## In5GaN5As (Cm)
HSE06 results
near-Fermi-level density of states (DOS, window half-width ≈ 0.4 eV): 0.048 states/eV per atom